Simulation summary

## Ba3Ti3O12B2 in No. 189
r2SCAN results
no: 2.082
refractive index nc (E ∥ c): 2.259

## InYTe3 in No. 40
r2SCAN results
refractive index for polarisation parallel to the a-axis: 2.852
refractive index for light polarized along the b axis: 2.473
refractive index nc (E ∥ c): 2.939